Calculated properties

Crystal	Symmetry	Method	Remark	Heat of formation [eV per atom]
Sr6Pt2Au	P-31m	PBEsol	-	-0.56
Ta2VO6	P42/mnm	r2SCAN	not the ground state	-2.97